DFT results

compound, symmetry, system, functional, remark, result
C (carbon), -, "two-dimensional crystal, untwisted bilayer, C facing a hollow of the other layer", DFT (LDA), -, WF 4.51 eV
Bi2FeO6Sc, No. 146, superlattice with 1/1 periodicity, DFT (LDA), doubtful, m_e* 2.81 m_e
HgPbSe2, No. 156, -, DFT-PBEsol, -, computed electronic band gap 0.33 eV
CaAl2PbSi, P3m1, -, DFT-PBE, -, lattice parameter a 4.344 Å; lattice parameter c 7.484 Å; mass density 4.470 g/cm³; nearest-neighbor distance averaged over all atoms 2.699 Å; mean Ca–neighbor distance (9 nearest neighbors) 3.277 Å
BiGaInSb, No. 160, superlattice with 1/1 periodicity, PET-MAD-S 1.6 (machine-learned potential), -, elastic constant C44 19.91 GPa; Γ-point frequency of the computational cell's topmost phonon branch 187.3 cm-1
C3Si2Ti, No. 186, -, TPSS, -, hole effective mass m_h* harmonically averaged over directions 0.800 m_e
ordered Ge0.5Sn0.5O2, No. 11, -, DFT-PBEsol, -, heat of formation -1.63 eV/atom
AsGa3In3P5, No. 8, superlattice with 1/1 periodicity, MACE-MPA-0+D3(BJ) (machine-learned potential), -, average volume per atom 23.5 A^3/atom
ZrS2, -, "sheet, two layers, parallel, S over Zr", DFT (LDA), -, binding energy per unit area between the two layers 0.153 J/m^2
Bi2Te3 (bismuth telluride), -, "two-dimensional crystal, parallel-stacked bilayer with Te directly above non-interfacial Te", RPBE+D3, -, computed electronic band gap 0.61 eV
SSeW, -, "two-dimensional crystal, untwisted bilayer, Se facing a hollow of the other layer", HSE06@PBE, doubtful, E_vac − E_VBM 5.81 eV
TaW3, No. 166, -, DFT (r2SCAN), -, computed electronic band gap 0.00 eV